We ran DFT-PBEsol on a film, in (101) orientation, of Rh2SnY3 (~10 Å thick, indexed on the ordered crystal's axes, outermost Rh replaced by Co) and found that its mean nearest-neighbour distance is 2.787 Å, its vertical distance between the top and bottom atoms is 8.007 Å and its minimum distance d_min from a substitution site to any atom in the rest of the slab is 2.582 Å. We ran DFT-PBEsol on a film, in (110) orientation, of GePtRu3Si3 (approximately 11 Å thick, with Ga on the outermost Si sites) and found that its mean nearest-neighbour distance is 2.446 Å, its vertical distance between the top and bottom atoms is 9.076 Å and its minimum distance d_min from a substitution site to any atom in the rest of the slab is 2.567 Å. We ran DFT (r2SCAN) on the (110) surface of ScHfIrPd (F-43m) (6.9 Å film) and found that its mean nearest-neighbour distance is 2.734 Å, its vertical distance between the film's topmost and bottommost nuclei is 4.897 Å and its minimum atomic pair distance r_min is 2.626 Å. We ran DFT-PBEsol on the (100) surface of Y2RuF2 (I4/mmm) (5.2 Å film) and found that its mean nearest-neighbour distance is 2.360 Å, its vertical distance between the film's topmost and bottommost nuclei is 4.290 Å and its minimum atomic pair distance r_min is 2.220 Å.